Mo (P63/mmc) was studied in DFT (r2SCAN), where its ΔH_f equals 0.50 eV/atom.